Calculated properties

clean TiN(100), reaction C2H5O* → C2H5* + O* at a full inhibitor layer of ethanol (bound by EtOH → C2H5O* + ½ H2; 6.7 per nm²), 1.78 nm² surface unit cell; r2SCAN+rVV10 (remark: this method missed its lab check on layers' densities and losses); kinetic barrier: 1.98 eV